crystal	case	method	remark	thermodynamic charge transition level ε(+1/0) referenced to the In0.5Ga0.5As valence band maximum [eV]	thermodynamic charge transition level ε(0/-1) referenced to the In0.5Ga0.5As valence band maximum [eV]
arsenic vacancy (V_As) in the vicinity of the Al2O3/In0.5Ga0.5As(110) interface	9.1 Å into the In0.5Ga0.5As from interface 2, the lower (110) face of In0.5Ga0.5As against Al2O3, site bonded to 2 Ga + 2 In	TASK	one site in one model; a metastable level in HSE06; the same calculation in HSE06 missed its lab check	0.67	0.46